crystal & symmetry & theory & Zr–C nearest-neighbor distance [Å] & Zr–Ag nearest-neighbor distance [Å] \\
\hline
Zr$_{3}$AgC & Cmcm & r²SCAN & 2.29 & 2.91 \\